Computed values

[r2SCAN] twin boundary on the (32-51) plane of hcp Ru: shortest ruthenium-ruthenium distance = 2.29 angstrom